HSE06-D3(BJ)//r2SCAN+rVV10 predicts that the etch step (*Si)2(*SiCl)Si• + CCl4(g) → (*Si)2(*SiCl)SiCl + CCl3(g) (the dangling bond taking Cl from CCl4) on Cl/Si(100)-(2×1) with Cl-Si-Si-Cl dimers (1.18 nm² supercell) (remark: this method missed its lab check on barriers; no saddle was found; semilocal DFT tends to lower or remove radicals' barriers) has an overall reaction barrier, taken as the greatest climb from any state to a later one on the energy profile including desorption of 0.27 eV.
RPBE//r2SCAN+rVV10 gives the etch step *RuO + *O → RuO2(g) (the Ru is an adatom, and takes O from the terrace) on Ru(0001) bearing 1.0 terrace O per nm² (surface unit cell of 1.01 nm²) (remark: not checked against measurements; a higher saddle may lie on the way; a structure isn't fully relaxed; its electronic state is in doubt; the open-shell product is less sure; the saddle may be that of another motion) an effective barrier including desorption, defined as the largest rise from any state to a later state of 3.74 eV.
HSE06-D3(BJ)//r2SCAN+rVV10 predicts that the reaction O-SiMe2(NMe2)* + OH → O-SiMe(NMe2)(CH2)* + H2O (hydrogen abstraction by a radical; following O-H* + SiMe2(NMe2)2 → O-SiMe2(NMe2)* + HNMe2; the grafted Si is bonded to one O of the surface) on alpha-cristobalite SiO2 (101) surface, single silanol coverage 4.9 /nm² (surface cell area 1.63 nm²) (remark: not checked against measurements; no saddle was found) has an energetic span of the reaction path, desorption included (largest rise from any state to a later one) of 0.14 eV.
r2SCAN+rVV10 predicts that the etch step *Hf + *OH + HF(g) → *Hf-F + H2O(g) (HF turning OH into H2O) on hydroxylated m-HfO2(-111) with 2.3 terminal OH and 2.3 μ-OH per nm² (surface unit cell of 1.31 nm²) (remark: not checked against measurements; a barrierless path may exist; a better way to the gas may need less; a higher saddle may lie on the way; a lower path may exist; the saddle covers only a later part of the step) has an effective barrier including desorption, defined as the largest rise from any state to a later state of 1.21 eV.